DFT results

* Ta3NbMo2 (P4/mmm): DFT-LDA V/N 16 Å³/atom
* Al4CN2O (I-42m), at p = 9 GPa: DD-r2SCANH theoretical bandgap energy 3.8 eV
* LaSc2O4I (P4/mmm): r2SCAN-L me* 0.79 m_e
* Hf2TaV3N6 (R32), constrained to the Hf2TaNb3N6 lattice: r2SCAN meta-GGA (remark: doubtful) resistivity ρ at 300 K 164 μΩ-cm
* GeSbTe3 (R-3): rMS-RPBEl (remark: doubtful: it includes the strain energy of another functional's geometry) E_form -0.1 eV per atom
* VSn2S3Se3 (R3), +2.4% biaxial strain in the (0001) plane: r2SCAN+D3(BJ) strain along the (0001) plane normal -2.298 %
* Co2CdGe2 (C2/m): DFT-LDA electronic DOS in a window of about ±0.4 eV centered on the Fermi energy 0.924 states/eV per atom
* HfSe2 (R-3m), (0001) plane strained biaxially by -1.5%: r2SCAN+D3(BJ) V/N 25 Å³/atom
* PbP2O6 (C2/m): GW (G₀W₀@r2SCAN) theoretical smallest valence-to-conduction band gap at the same k-point 6.745 eV
* MoNi5 (Cmmm), at p = 8 GPa: EAM (force field) V/N 11 Å³/atom
* La3Fe2Au2 (C2/m): HSE06 hybrid DFT (remark: doubtful: a missing or small moment may come from starting with too little spin, or none) V/N 24 Å³/atom
* TlHF2 (R-3m): PET-MAD-S 1.6 (machine-learned potential) V/N 19 Å³/atom
* ZrTi2GeO8 (Cmmm): HSE06 hybrid DFT theoretical bandgap energy 3.6 eV
* CaAl2TiO6 (R-3): r2SCAN meta-GGA V/N 12 Å³/atom
* SrFe2S4 (I4/m): HSE03 theoretical smallest valence-to-conduction band gap at the same k-point 2.560 eV, VRH shear modulus G 12.96 GPa, VRH Young's modulus 31.65 GPa, maximum local spin moment 3.706 μB, Hill-averaged Poisson ratio 0.222, polycrystalline longitudinal sound velocity 3.332 km/s
* MoIn4 (Im-3m): WC E_form 0.1 eV per atom
* TlSbBr6 (C2/m): PET-MAD-S 1.6 (machine-learned potential) (remark: doubtful: it relaxed to a cell whose proportions differ from the given one's by over 8%) V/N 37 Å³/atom
* NaTlFe2Se4 (C2), constrained to the NaTlFe2S4 lattice: r2SCAN meta-GGA (remark: doubtful: it relaxed to a cell whose proportions differ from the given one's by over 8%; without LO-TO splitting) maximum zone-center phonon frequency (no LO-TO splitting) 325 cm^-1
* ZrRu2Ge (Fm-3m): HSE06 hybrid DFT theoretical bandgap energy 0.6 eV
* K4CdBi2 (R-3m): DFT (PBEsol) E_form -0.3 eV per atom
* Ba2LaNbO6 (C2/m), -1% [010] uniaxial strain: vdW-DF-C09 theoretical smallest valence-to-conduction band gap at the same k-point 3.167 eV
* Ta2Nb4CN2 (C2): r2SCAN meta-GGA electronic DOS in a window of about ±0.2 eV centered on the Fermi energy 0.304 states/eV per atom
* Sc2PtO2 (I4/mmm): r2SCAN meta-GGA V/N 14 Å³/atom
* W3Al4 (I4/mmm): SevenNet-0 (machine-learned potential) V/N 15 Å³/atom